GaMn2C (#166) by DFT-r2SCAN → electronic DOS at the Fermi energy 0.27 per eV per atom
Ca2GeSi2 (#12) by DFT-r2SCAN → electronic DOS at the Fermi energy 0.25 per eV per atom
Ga2Pd2MgBa (#164) by DFT-r2SCAN → electronic DOS at the Fermi energy 0.51 per eV per atom
Ta2GeC (#160) by DFT-r2SCAN → electronic DOS at the Fermi energy 0.23 per eV per atom
Ni4Co2Sr3P6 (#71) by DFT-r2SCAN → electronic DOS at the Fermi energy 0.60 per eV per atom
Ni9CuAl2 (P4/mmm) by DFT-r2SCAN → electronic DOS at the Fermi energy 0.67 per eV per atom
Pt2MoHf8 (#12) by DFT-r2SCAN → electronic DOS at the Fermi energy 0.57 per eV per atom
Ti2ZrScN4 (#10) by DFT-r2SCAN → electronic DOS at the Fermi energy 0.37 per eV per atom
Ag2V3SbS6 (Amm2) by DFT-r2SCAN → electronic DOS at the Fermi energy 0.55 per eV per atom
La2AgGa10 (I4/mmm) by DFT-r2SCAN → electronic DOS at the Fermi energy 0.25 per eV per atom
U2Co6Al19 (C2/m) by DFT-r2SCAN → electronic DOS at the Fermi energy 0.31 per eV per atom
FeCoZnGe (I-4m2) by DFT-r2SCAN → electronic DOS at the Fermi energy 0.37 per eV per atom
PdCoSrGe2 (#119) by DFT-r2SCAN → electronic DOS at the Fermi energy 0.36 per eV per atom
Ba4As (#43) by r²SCAN+rVV10 → electronic DOS at the Fermi energy 0.15 per eV per atom
AlAg2Sc8 (#12) by DFT-r2SCAN → electronic DOS at the Fermi energy 1.21 per eV per atom
Y4Ca3S8 (#12) by DFT-r2SCAN → electronic DOS at the Fermi energy 0.23 per eV per atom